Computed values

Within MACE-MPA-0 (machine-learned potential), Ir<sub>4</sub>AgCu [Amm2] (+2.4% uniaxial strain along [010], other dimensions held) is found to have an energy relative to the unstrained cell of 6.041 meV/atom and a uniaxial stress, positive in tension of 5.127 GPa.

La<sub>2</sub>In<sub>2</sub>SeS<sub>5</sub> [Cm] was studied in HSE06+D3, where its volume equals 28.1 Å³ per atom.

NiSiS [Pca2<sub>1</sub>] (on the lattice of PtSiS) was studied in HSE, where its calculated smallest direct gap equals 1.166 eV and its hole mass (harmonic mean over directions) equals 0.372 m_e.

BeZn<sub>2</sub>SeTe<sub>2</sub> [P3m1] was studied in r²SCAN, where its elastic Debye temperature equals 276.6 K.

Within PBEsol+SOC, Co<sub>6</sub>PtPd [P4/mmm] is found to have a density of states within about 0.2 eV of the Fermi level of 1.155 states/eV per atom, a largest spin moment on one atom of 1.766 μB and a largest orbital moment on one atom, in size of 0.081 μB.

Within GGA-PBEsol, BaAl4 [I4/mmm] (+0.75% biaxial strain in the (001) plane) is found to have a density of states within about 0.2 eV of the Fermi level of 0.290 states/eV per atom, an energy relative to the unstrained cell of 0.783 meV/atom and a mean in-plane stress, positive in tension of 0.711 GPa.

Within OFR2, Ag<sub>2</sub>CuNTe<sub>4</sub> [P-42<sub>1</sub>m] is found to have a calculated band gap of 0.00 eV.

Al1 In1 O6 W1 [P-31c] (biaxially strained by +2.4% in the (11-20) plane) was studied in MACE-MPA-0+D3(BJ) (machine-learned potential), where its volume equals 11.6 Å³ per atom.

In4Ga2Se5S [P3m1] was studied in r2SCAN+D3(BJ), where its volume equals 27.3 Å³ per atom.

Within MACE-MPA-0 (machine-learned potential), Zr<sub>5</sub>MoCu<sub>2</sub> [I4/mmm] is found to have a volume of 19.1 Å³ per atom.

CSi5 [C222] (+4.5% biaxial strain in the (010) plane, other dimensions held) was studied in MS0, where its energy relative to the unstrained cell equals 56.68 meV/atom and its mean in-plane stress, positive in tension equals 11.29 GPa.

CrIr<sub>4</sub> [I4/m] was studied in r²SCAN, where its density of states within about 0.2 eV of the Fermi level equals 0.894 states/eV per atom.

Within rev-vdW-DF2, antimony trioxide (Sb<sub>2</sub>O<sub>3</sub>) [P2<sub>1</sub>/m] (at 6 GPa) is found to have a mean electron mass of 0.59 electron masses.

CaHfN2 [Pmmn] was studied in GLLB-SC (remark: doubtful), where its mean electron mass equals 0.42 electron masses.

SrAl<sub>2</sub>SnO<sub>6</sub> [R32] was studied in rigid-ion Morse (force field), where its lowest optical phonon at the zone centre (negative if imaginary) equals -171.4 cm⁻¹.

MgZn3Se4 [P-43m] (on the lattice of MgZn3Po4) was studied in HSE, where its mean distance to the nearest neighbour equals 2.775 Å and its mean distance from the Se site to its 4 nearest neighbours equals 2.785 Å.